r2SCAN meta-GGA gives cubic ZrN (ε_biax = -1.6% in the (111) plane) a density of states within about 0.2 eV of the Fermi level of 0.315 states/eV per atom, a mean Fermi velocity of 10.38 10⁵ m/s and a mean in-plane stress, positive in tension of -7.315 GPa.